When trinickel phosphide (110) [I4̄]/zinc telluride (110) [F4̄3m] is calculated with r2SCAN+rVV10 with HSE06 band edges (remark: this method failed a lab check: a barrier's change between two metals on one substrate), the electron barrier is 1.08 eV and the hole barrier is 0.96 eV.
When gallium phosphide (110) [F4̄3m] grown on aluminum arsenide (110) [F4̄3m] is calculated with r2SCAN+rVV10 (remark: this method missed its lab check), the conduction offset (film less substrate) is 0.10 eV.
We ran r2SCAN+rVV10 on Pm-3m RbCaF3(100) on P-4m2 CdZnTe2(001) [zincblende (100)] and found that its work of separation is 0.51 J/m², its shortest distance across is 2.01 Å and its interface dipole is -1.49 eV.
When a film of trichromium silicide (110) [Pm3̄n] on hafnium triselenide (001) [P2₁/m] is calculated with r2SCAN+rVV10 (remark: this method failed a lab check: work of separation), the work of separation is 3.20 J/m².
We ran r2SCAN+rVV10 on a film of cadmium tin arsenide (101) [I4̄2d] on silver gallium telluride (101) [I4̄2d], lattice match 2 and found that its work of separation is 0.62 J/m², its shortest distance across is 2.41 Å and its interface dipole is 0.08 eV.
When P63/mmc Ti2InN(0001) on Fdd2 Au2O3(010) is calculated with r2SCAN+rVV10 with HSE06 band edges (remark: this method failed a lab check: a barrier's change between two metals on one substrate), the electron barrier is 1.09 eV and the hole barrier is 1.41 eV.
We ran r2SCAN+rVV10 on a film of titanium(101̄1) [P6₃/mmc] on platinum tetrafluoride (010) [Fdd2] and found that its shortest distance across is 1.81 Å.
We ran r2SCAN+rVV10 with HSE06 band edges on aluminum(110) [Fm3̄m]/lanthanum aluminate (101̄4) [R3̄c] (remark: this method failed a lab check: a barrier's change between two metals on one substrate) and found that its electron barrier is 1.37 eV and its hole barrier is 3.87 eV.
When H as an interstitial at the interface of Er3Si5(0001) on Si(111) (1.3×10¹⁴ per cm²) is calculated with HSE06 (remark: a coarse k-mesh; an idealized interface; the same calculation in r2SCAN failed its lab check), the shift of the electron barrier (doped less clean) is 0.00 eV.
When platinum monogermanide (001) [Pnma]/BiGaO₃(001) [Pcca] is calculated with r2SCAN+rVV10 with HSE06 band edges (remark: this method failed a lab check: a barrier's change between two metals on one substrate), the electron barrier is 0.27 eV and the hole barrier is 2.67 eV.
We ran r2SCAN with HSE06 band edges on VNi2 on CdS(10-10) (remark: this method failed its lab check) and found that its electron barrier is 0.09 eV and its hole barrier is 2.08 eV.
We ran r2SCAN+rVV10 with HSE06 band edges on HZO(110) [P1̄] [baddeleyite (110)] grown on Sr₄P₂O(101) [I4/mmm] and found that its valence offset (film less substrate) is -2.68 eV and its conduction offset (film less substrate) is 0.79 eV.